{"compound": "a single H adatom on monolayer MoSe2", "method": "r²SCAN+rVV10", "remark": "this method missed its lab check on barriers; it may desorb before it hops", "lowest hopping diffusion barrier [eV]": 1.099}
{"compound": "a single Sb adatom on monolayer WS2", "method": "r²SCAN+rVV10 in VASP", "remark": "this method missed its lab check on barriers; the search for paths was incomplete", "lowest hopping diffusion barrier [eV]": 0.009}
{"compound": "isolated N adatom on Al(110)", "method": "r²SCAN+rVV10", "remark": "this method missed its lab check on barriers", "lowest hopping diffusion barrier [eV]": 0.796}
{"compound": "a single W adatom on Ta(110) with Ga in a quarter of its top layer", "method": "r²SCAN+rVV10", "remark": "not checked against measurements; the added element's arrangement is assumed", "lowest hopping diffusion barrier [eV]": 1.548, "adatom–substrate atom exchange barrier [eV]": 1.114}